Task: estimate the r2SCAN+rVV10 result for BaGdAuSe3 (space group Cmcm).
Answer: crystallographic density Dx 7.56 g cm⁻³, decomposition energy (negative if stable) 3 meV atom⁻¹ and cohesion energy 4.82 eV atom⁻¹

Q: What does r2SCAN+D4 give for NbTeSe (space group C2/m)?
A: The crystallographic density Dx is 6.72 g cm⁻³, the decomposition energy (negative if stable) is 11 meV atom⁻¹ and the density of states at the Fermi level is 0.63 per eV per atom.